Simulation summary

[r2SCAN+rVV10] Ag2BiGeO5 (Cc): magnetic moment per atom = 0.0 Bohr magnetons per atom
[r²SCAN] VCoP (Pnma): magnetic moment per atom = 0.0 Bohr magnetons per atom
[r²SCAN] RuIrSn6 (P-1): magnetic moment per atom = 0.0 Bohr magnetons per atom
[r²SCAN] ZrMo2N4 (P212121): magnetic moment per atom = 0.0 Bohr magnetons per atom